When CaBa2SiO5 in #111 is calculated with DD-PBE0, the calculated energy gap is 5.37 eV.